Simulation summary

Q: What does r²SCAN give for substitutional Te on the Cl site (TeCl) in teepleite (Na2H4BO4Cl) (1-in-4 replacement)?
A: The lattice constant a is 7.359 Å, the lattice constant c is 4.830 Å, the mean distance from the doped site to its 4 nearest neighbours is 2.420 Å and the change in volume per atom is 4.513 %.

Q: What does GGA-PBEsol give for the (10-10) surface of IrCu3 in P63/mmc (4.5 Å film)?
A: The work function is 5.05 eV.

Q: What does HSE give for Al substituting for Si in Mg2Pd3Si in R-3m (1 in 4)?
A: The density of states within about 0.4 eV of the Fermi level is 0.222 states/eV per atom.

Task: estimate the PET-OMAD-S (machine-learned potential) result for Zr2NbPd in P4/mmm.
Answer: volume 18.8 Å³ per atom

Task: estimate the BEEF-vdW result for the (101) surface of MgZr5Zn4 in P4/mmm (13.0 Å film) (remark: doubtful: it includes the strain energy of another functional's geometry).
Answer: surface energy 1.66 J/m²

Q: What does GFN1-xTB (tight binding) give for substitutional Sb on the Sn site (SbSn) in Si5Ge4Sn in C2 (with 25% antimony)?
A: The computed widest gap near the Fermi level is 0.200 eV and the computed gap between filled and empty levels is 0.000 eV.

Task: estimate the HISS result for substitutional Co on the Si site (CoSi) in NiSi in Pmmn (with 6.25% cobalt) (remark: doubtful: it relaxed to a cell whose proportions differ from the given one's by over 8%).
Answer: density of states within about 0.4 eV of the Fermi level 0.129 states/eV per atom, spin polarisation near the Fermi level 0.73 %, net spin moment of the cell 1.971 μB and largest spin moment on one atom 1.805 μB

Task: estimate the r²SCAN result for substitutional Sn on the Mg site (SnMg) in Mg2In9Ga in P4/mmm (1-in-4 replacement).
Answer: substitution energy 0.55 eV

Task: estimate the HSE result for the TaIrSi(001) surface in Pnma (3.6 Å thick layer).
Answer: density of states within about 0.2 eV of the Fermi level 0.740 states/eV per atom

Q: What does SevenNet-l3i5 (machine-learned potential) give for a neutral Nb vacancy in NbPtB in Cmcm (30-atom cell, from the pure elements)?
A: The formation energy is 2.52 eV.

Q: What does r²SCAN give for the Na2PtS2(010) surface in Immm (9.9 Å thick layer)?
A: The ionization energy is 4.87 eV.

Q: What does HISS give for the La2CoSi(11-20) surface in R3m (8.1 Å thick layer)?
A: The density of states within about 0.2 eV of the Fermi level is 0.404 states/eV per atom.

Q: What does r²SCAN give for SrPbAl2O6 in Fm-3m?
A: The volume is 10.8 Å³ per atom.

Task: estimate the GGA-PBEsol result for a neutral Hg vacancy defect (VHg) in Cu2HgO4 in I4_1/amd (supercell size: 28 atoms).
Answer: net spin moment of the cell 2 μB and largest spin moment on one atom 0.273 μB

Task: estimate the SevenNet-0 (machine-learned potential) result for the (11-20) surface of NaGaSi in P63/mmc (6.1 Å film).
Answer: surface energy 0.72 J/m²

Task: estimate the r²SCAN+SOC result for substitutional Sr on the In site (SrIn) in fluorite-type AuIn2 (1-in-16 replacement).
Answer: density of states within about 0.4 eV of the Fermi level 0.330 states/eV per atom

Q: What does r²SCAN+SOC give for the MgZr3Ti2(110) surface in P4/mmm (4.3 Å thick layer)?
A: The density of states within about 0.2 eV of the Fermi level is 1.075 states/eV per atom.

Q: What does GGA-PBEsol give for a (101)-oriented film of Ra2TeH2 (with a thickness of about 8 Å, orientation given in the ordered crystal's own axes)?
A: The electron affinity is 0.85 eV.

Q: What does HSE give for substitutional Te on the P site (TeP) (9-fold site) in Pd2P in Cmc2_1 (with 12.5% tellurium)?
A: The density of states within about 0.4 eV of the Fermi level is 0.244 states/eV per atom.

Task: estimate the mBEEF result for RbKScSbTe4 in P2/m.
Answer: volume 35.6 Å³ per atom

Task: estimate the PET-OMat-S (machine-learned potential) result for the (100) surface of HfV2P in Cmcm (8.3 Å film).
Answer: surface energy 2.49 J/m²

Task: estimate the GGA-PBEsol result for Sr3CaAl4O10 in P1.
Answer: computed band gap 3.20 eV

Q: What does optB88-vdW give for a neutral As vacancy defect (VAs) in AsP3 in R3m (arsenic-rich, 64 atoms/cell) (remark: doubtful: it includes the strain energy of another functional's geometry)?
A: The formation energy is 1.76 eV.

Task: estimate the PET-OMat-S (machine-learned potential) result for Ag2ZnSiTe4 in I-4.
Answer: formation energy -0.20 eV per atom